{"formula": "RhAuIn3", "sg": "P3m1", "case": "(10-10) face", "xc": "learned potential, on a structure that it relaxed and DFT didn't", "adsorption energy of CO predicted by a machine-learned interatomic potential on its own optimized structure, with no DFT optimization [eV]": -0.89}